Simulation summary

* CoFe₆Ge (space group R3̄m, no. 166): r2SCAN with spin-orbit coupling, self-consistent MAE per unit volume K in r2SCAN with self-consistent spin-orbit coupling 0.72 MJ/m³, magnetocrystalline anisotropy energy per magnetic site in r2SCAN with self-consistent spin-orbit coupling 0.061 meV
* Ni₂Mn (space group Cmmm, no. 65): r2SCAN with spin-orbit coupling, self-consistent MAE per unit volume K in r2SCAN with self-consistent spin-orbit coupling 0.233 MJ/m³, magnetocrystalline anisotropy energy per magnetic site in r2SCAN with self-consistent spin-orbit coupling 0.017 meV
* TiFeSb (space group F-43m): the calculation of magnetocrystalline anisotropy (cubic symmetry alone, to second order) MAE per unit volume K in r2SCAN with self-consistent spin-orbit coupling 0.00 MJ/m³, magnetocrystalline anisotropy energy per magnetic site in r2SCAN with self-consistent spin-orbit coupling 0.000 meV, anisotropy field μ0H_A (self-consistent r2SCAN) 0.0 T, (BH)max upper limit (r2SCAN, self-consistent) 0 kJ/m³, κ (magnetic hardness, r2SCAN, self-consistent) 0.00
* FeTc₂B₂ (space group P4/mbm, no. 127): r2SCAN with spin-orbit coupling, self-consistent MAE per unit volume K in r2SCAN with self-consistent spin-orbit coupling 1.91 MJ/m³, magnetocrystalline anisotropy energy per magnetic site in r2SCAN with self-consistent spin-orbit coupling 0.6025 meV